First-principles data

harmonic transition-state theory on r²SCAN+rVV10//rev-vdW-DF2 predicts that the reaction Ir(Cp)* + O* → Ir(cyclo[CCHCHCHCH])* + OH* on Ir(111) (remark: the same calculation in rev-vdW-DF2 missed its lab check on barriers; an adsorbate's ring lies on the surface, and has nearly left its metal) has a log10 of the reverse rate constant in s⁻¹ at 300 °C, per site at unit coverages of 5.0.
r²SCAN+rVV10 on rescaled rev-vdW-DF2 geometries predicts that S_Co in CoSi₂(110) (Co/Si-terminated, site depth 1.9 Å) (remark: the same calculation in rev-vdW-DF2 missed its lab check on pure metals; metastable, as the impurity lies over 1 eV lower away from the site) has a substitution energy with S referenced to gas-phase H₂S minus H₂ and Co to ferromagnetic bulk Co of 1.90 eV and an E_seg (vs. equivalent site 3.8 Å deep, negative when this site is preferred) of -0.08 eV.
RPBE gives Cu substituting for Si at the coincidence interface of tetragonal WSi2(110) with Ta-terminated WC-type TaN(0001) (one solute atom per 0.71 nm², matched at 4:9 surface cells, rotated by 0.2°, TaN strained by 3.1% and 2.3%) (remark: the same calculation in r2SCAN missed its lab check; an idealized interface, with no sites tried inside the TaN; the conductor would break within itself first) a ΔW_sep per solute atom (Rice-Wang), solute on the TaN fracture surface, negative for embrittlement of 0.48 eV.
rev-vdW-DF2//r²SCAN+rVV10 gives the reaction N-SiH(NMe2)2* + N → N-SiH(NMe2)(NMeCH2)* + NH (hydrogen abstraction by a radical; following N-H* + SiH(NMe2)3 → N-SiH(NMe2)2* + HNMe2; the grafted Si is bonded to one NH of the surface) on (0001) face of β-Si₃N₄ bearing 6.0 NH₂ and 6.0 NH per 100 Å² (1.50 nm² cell) (remark: not checked against measurements; no other adsorption site was searched) an E_ads before reaction (negative = bound) of -0.26 eV.
r2SCAN meta-GGA gives the Sc_{Hf}-Ta_{Hf} complex in HfO₂ (Pca2₁, #29) (in its lowest form at each charge) (remark: the supercell may bias an open shell's anisotropy; not checked against measurements) a lowest of the three principal elastic dipole components, charge -1, Fermi level pinned to the VBM (positive = lattice dilation) of -3.4 eV, an intermediate principal value of the elastic dipole tensor (positive = expansive) for charge state -1, Fermi level at the VBM of 0.8 eV and a P1 in the -1 charge state for EF = Ev (elastic dipole principal values ordered P1 ≥ P2 ≥ P3, positive for dilatation of the crystal) of 2.4 eV.
r2SCAN meta-GGA predicts that an O atom (bonded to 1 In and 2 Ga; 2.95 Å from the defect) at an O vacancy (charge +2; the missing O was bonded to 3 Ga; nearest metals Ga at 2.4 Å, Ga at 2.7 Å, Ga at 2.9 Å, Ga at 3.3 Å and Ga at 3.5 Å) in amorphous InGaZnO_x (In/Ga/Zn molar ratio 1/4/1) (remark: such values missed their lab check; a learned potential made the glass) has an electric quadrupole coupling constant C_Q of the O-17 nucleus of 5.21 MHz and an EFG asymmetry parameter η of 0.60.
HSE06 on r²SCAN+rVV10 geometries gives a free-standing (101) film of 8 cation layers cut from polar orthorhombic (Pca21) ZrO2 (polar axis c, with 1 × (O added as a peroxide) on each face per 37 Å² cell) (remark: not checked against measurements) a bulk energy of the parent phase with respect to monoclinic P21/c bulk of 62.7 meV per cation.
r2SCAN meta-GGA gives the P_{N}-Sc_{Ga} complex in GaN (net spin 1 μB at charge +1 and 0 μB at charge 0) (remark: the pair isn't bound at some charges; one charge would lose its carrier to a band; such values missed their lab check) an effective vibrational energy ħΩ of the charge +1 state along the +1/0 configuration coordinate of 28 meV, an E_rel (q = 0, from the q = +1 geometry) of 0.27 eV, a HR factor, q = 0, starting at the q = +1 geometry of 4.9, an effective vibrational energy ħΩ of the charge 0 state along the +1/0 configuration coordinate of 37 meV and a spectral width of the emission at T = 0 K (e⁻ capture, initial q = +1) of 0.33 eV.
r²SCAN+rVV10 gives a neutral Sb atom on Si's site in H-covered Si(001)-2×1, strained by +1.5% in its plane (2.44 nm² cell) a change in the cell's outward dipole (with Sb in the top atomic layer, from the slab with Sb in the ninth atomic layer) of 0.50 e Å, a change in the cell's outward dipole (with Sb in the second atomic layer, from the slab with Sb in the ninth atomic layer) of 0.36 e Å and a change in the cell's outward dipole (with Sb in the top atomic layer, without that site's H, from the slab with Sb in the ninth atomic layer) of 0.09 e Å.
RPBE//rev-vdW-DF2 gives Al(CH₃)₃ adsorbed on the Al-terminated RuAl(100) surface pre-covered by 14.9 F nm⁻² (1.07 nm² cell) (remark: the same calculation in rev-vdW-DF2 missed its lab check on clean surfaces; the surface itself rearranges) an E_ads (negative if bound) of -0.02 eV.
transition-state theory on RPBE with r²SCAN+rVV10's prefactor predicts that one adsorbed Mn atom on a (111)-oriented Al substrate compressed by 3% along both in-plane directions (remark: not checked against measurements; only a scale, as the barrier is under 3 kT) has a surface-diffusion hop rate per path, lowest-barrier direction, 25 °C of 9.1e+11 s⁻¹, a surface-diffusion hop rate per path, lowest-barrier direction, 100 °C of 1.1e+12 s⁻¹, a surface-diffusion hop rate per path, lowest-barrier direction, 250 °C of 1.3e+12 s⁻¹ and a surface-diffusion hop rate per path, lowest-barrier direction, 400 °C of 1.5e+12 s⁻¹.
rev-vdW-DF2 gives Pt(CH₂CHCH₂)₂ adsorbate on the Si-terminated (011) surface of PtSi (axis setting b < a < c) precovered with 2.5 H atoms per nm² (1.58 nm² cell) a d(Pt_ads–Si_surf), shortest of 2.37 angstrom, a shortest bond from adsorbate Pt to surface Pt of 2.93 angstrom, a d(C_ads–Si_surf), shortest of 1.91 angstrom, a maximum Pt–C bond distance in the adsorbate of 2.35 angstrom and a maximum C-C bond length within the adsorbate of 1.51 angstrom.